formula  symmetry  system  theory  result  lab value
trigonal InNb2AsS4  No. 164  -  PBE  cell length a 3.309 Å; lattice parameter c 17.16 Å; ρ_calc 5.142 g/cm^3; mean nearest-neighbour (NN) spacing 2.534 Å  -
orthorhombic Mn4InAlB4  No. 65  -  AM05  average DOS within approximately ±0.2 eV of the Fermi level 0.916 states/eV per atom; spin polarization around the Fermi energy 14.96 %; largest on-site spin moment 0.913 μB  -
cubic NaH  No. 225  (001) biaxial strain, ε = +2%  PBE  ρ_calc 1.369 g/cm^3; mean nearest-neighbour (NN) spacing 2.391 Å; smallest first-neighbour distance of sodium 2.391 Å; d_max from Na to its first coordination shell 2.467 Å; strain perpendicular to the (001) plane -1.148 %  unstrained NaH (Fm-3m): density 1.36 g/cm³ (298 K)
rhombohedral BaZrPI  No. 160  (10-10) biaxial strain, ε = -1.6%  PBEsol  strain perpendicular to the (10-10) plane 1.693 %  -
orthorhombic TaNbAsP  No. 44  (010) biaxial strain, ε = -1.2%  LAK  calculated bandgap energy 0.0 eV  -
tetragonal Ba2HfReO6  No. 123  +1.12% [110]/[001] shear strain  LDA  average DOS within approximately ±0.2 eV of the Fermi level 0.238 states/eV per atom; energy relative to the unstrained structure 0.461 meV atom⁻¹; shear component of the stress tensor 0.981 GPa  -
monoclinic In4N2PSb  No. 8  (001) biaxial strain, ε = +1%  BLYP  calculated bandgap energy 0.0 eV  -
rhombohedral SrIn2TiO6  No. 155  -  AM05  effective mass of electrons 1.06 m_0  -